First-principles data

r2SCAN+rVV10 run on C10H8Br2CuN2 [#15] finished: elastic modulus c44 = 2.7 GPa, elastic modulus c55 = 13.7 GPa, elastic modulus c66 = 1.4 GPa, elastic modulus c15 = 3.7 GPa, elastic modulus c25 = 0.7 GPa, elastic modulus c35 = 7.2 GPa